Computed values

r2SCAN run on GB diffusion of As in fcc Cu, Σ9 (221)[1-10] symmetric tilt boundary (remark: this method missed its lab check) finished: energy of substitutional As relative to the lowest-energy As configuration there = 0.00 eV, energy difference between the substitutional As–vacancy pair on Cu sites and the most stable state of As there = 0.48 eV, As interstitial(cy) energy relative to the As ground-state configuration there = 0.94 eV